Simulation summary

Mo2Ga3S7 (space group P-6, #174) / HSE06 / calculated band-gap energy: 2.0 eV
SnZnNa2O4(010) surface (space group Pc, #7) / r2SCAN / ionization potential: 5.8 eV
CuAl3O6 (space group C2) / r²SCAN+U / mean linear CTE at 300 K (r2SCAN+U, full QHA): 6.2 ×10⁻⁶ K⁻¹ / r²SCAN+U fraction of the positive part of CTE(300 K) compensated by modes with γi < 0: 0.00 %
ZnIn2Se4 (space group I-4), (103) surface / r²SCAN+rVV10 / surface energy: 0.7 J m⁻²